Simulation summary

r2SCAN and r2SCAN+rVV10 gives WS2 [#187] a highest polar longitudinal optical phonon frequency of 442 cm⁻¹.
HSE06 + SOC gives electrons in CsAgCl3 [I4/mmm] a 600 K Seebeck coefficient when doped to 1e+18 carriers per cubic centimeter of -10 uV/K, a 600 K Seebeck coefficient when doped to 1e+19 carriers per cubic centimeter of -10 uV/K, a 600 K Seebeck coefficient when doped to 1e+20 carriers per cubic centimeter of -11 uV/K and a 600 K Seebeck coefficient when doped to 1e+21 carriers per cubic centimeter of -13 uV/K.
r2SCAN + SOC predicts that electrons in AgGaTe2 [I-42d] (remark: The undoped crystal's own electrons and holes change the coefficient by 10 μV/K or more up to 10¹⁸ per cm³ at 900 K, and the second set's often at heavier doping and lower temperature too. Those values hang on the gap, and on giving electrons and holes the same relaxation time. r2SCAN usually makes a gap too narrow. HSE06 gives these bands a gap of 1.05 eV) has a maximum PF/τ at room temperature of 1.1 ×10¹⁰ W/(m K² s), a maximum PF/τ at 600 K of 9.3 ×10¹⁰ W/(m K² s) and a maximum PF/τ at 900 K of 26 ×10¹⁰ W/(m K² s).
r2SCAN + SOC gives conduction electrons in RbKS [#62] a 900 K Seebeck coefficient when doped to 1e+18 carriers per cubic centimeter of -493 uV/K, a 900 K Seebeck coefficient when doped to 1e+19 carriers per cubic centimeter of -297 uV/K and a 900 K Seebeck coefficient when doped to 1e+20 carriers per cubic centimeter of -124 uV/K.
r2SCAN+rVV10 predicts that TlTbP2Se6 [#4] (at a temperature of 600 K) has an upper cut-off frequency enclosing 50% of the integrated spectral thermal conductivity κ(ω) of 19 cm⁻¹ and an upper cut-off frequency enclosing 90% of the integrated spectral thermal conductivity κ(ω) of 55 cm⁻¹.
r2SCAN gives double perovskite Ca2ScSbO6 (at a temperature of 600 K) a lattice thermal conductivity along the a axis within a single 100 nm grain of 2.9 W/(m K), a lattice thermal conductivity along the b axis within a single 100 nm grain of 2.9 W/(m K) and a c-axis κ_ph within one 100 nm crystallite of 3.0 W/(m K).
HSE06 + SOC predicts that BeZnGe2As4 [#121] has an intrinsic charge-carrier density (n_i, 300 K) of 2.6e+15 cm⁻³, an intrinsic charge-carrier density (n_i, 600 K) of 3.4e+17 cm⁻³ and an intrinsic charge-carrier density (n_i, 900 K) of 2.5e+18 cm⁻³.
r2SCAN+U gives Mg2MnAsO6 [#1] a mean Mg on-site force constant of 184 N/m, a mean Mn on-site force constant of 303 N/m, a mean As on-site force constant of 514 N/m and a mean O on-site force constant of 235 N/m.
r2SCAN and r2SCAN+rVV10 gives K2ZnCl4 [#62] (remark: has imaginary modes) an ion-clamped dielectric constant of 2.53, a refractive index n of 1.59, a n_max − n_min of 0.027, a sub-gap reflectivity R of 0.052, an electronic part of the polarisability (α_el) of 15.5 Å³ per formula unit and a highest polar longitudinal optical phonon frequency of 342 cm⁻¹.
r2SCAN+rVV10 and r2SCAN predicts that CuInSiSe4 [#82] has an elastic modulus c11 of 62.9 GPa, an elastic modulus c12 of 23.3 GPa, an elastic modulus c13 of 37.8 GPa, an elastic modulus c33 of 59.1 GPa, an elastic modulus c44 of 32.7 GPa and an elastic modulus c66 of 21.9 GPa.
r2SCAN+rVV10 and r2SCAN gives ScInTe3 [#36] (remark: signs depend on the cell's orientation) an e15 of 0.13 C/m², an e24 of 0.04 C/m², an e31 of 0.31 C/m², an e32 of 0.06 C/m² and an e33 of 0.19 C/m².
PBEsol + SOC gives TiPt5Ga [#123] a plasma energy ħω_p of 3.6 eV, a root-mean-square Fermi velocity of 0.45 ×10⁶ m/s, a total density of states at E_F (spin up + spin down) of 0.39 per eV per atom, an electron–phonon coupling constant λ of 0.18, an electron–phonon transport coupling constant λ_tr of 0.19 and a phonon energy at which the cumulative transport electron-phonon coupling reaches half its total of 13 meV.